Calculated properties

Crystal, Symmetry, Functional, Result, experiment
CsGe2PtRu, I-4m2, revTPSS, density 7.75 g cm⁻³; Fermi-level density of states 0.64 per eV per atom, -
LaTi3VN5, Pmmn, DFT-PBEsol, density 6.32 g cm⁻³; energy above the convex hull of competing phases 75 meV atom⁻¹; Fermi-level density of states 0.40 per eV per atom, -
NiPS, P213, DFT-r2SCAN, density 4.74 g cm⁻³; energy above the convex hull of competing phases 32 meV atom⁻¹; E_coh 4.08 eV per atom; Fermi-level density of states 0.50 per eV per atom, -
Cs2Te2Zn, Ibam, r2SCAN+rVV10, density 4.65 g cm⁻³; energy above the convex hull of competing phases -49 meV atom⁻¹; E_coh 2.73 eV per atom, -
Co4CsCu3Ge2O12, P321, r2SCAN+U, density 5.53 g cm⁻³; energy above the convex hull of competing phases 4 meV atom⁻¹, -
Al2GeMgO6, R3, DFT-r2SCAN, density 4.56 g cm⁻³; energy above the convex hull of competing phases 46 meV atom⁻¹; E_coh 5.77 eV per atom, -
Cu15Ga15SrTe32Zn, P1, HSEsol, density 5.97 g cm⁻³; energy above the convex hull of competing phases 27 meV atom⁻¹, -
CuGeO3 (copper germanate), C2/m, r2SCAN+U, density 4.82 g cm⁻³; energy above the convex hull of competing phases 33 meV atom⁻¹, CuGeO3 (Pmma): density 5.1 g/cm³ (300 K)
BaLa2SbTe2, P-3m1, r2SCAN+rVV10, density 5.96 g cm⁻³; energy above the convex hull of competing phases 12 meV atom⁻¹; E_coh 4.92 eV per atom; Fermi-level density of states 0.31 per eV per atom, -
AsGaTa, I4/mmm, DFT-r2SCAN, density 10.72 g cm⁻³; energy above the convex hull of competing phases 120 meV atom⁻¹; E_coh 4.91 eV per atom; Fermi-level density of states 0.32 per eV per atom, -
Co3Ni5O8, Im-3m, r2SCAN+U, density 6.64 g cm⁻³; energy above the convex hull of competing phases 6 meV atom⁻¹, -
GeMoSi, Cmcm, DFT-r2SCAN, density 7.67 g cm⁻³; E_coh 4.98 eV per atom; Fermi-level density of states 0.073 per eV per atom, -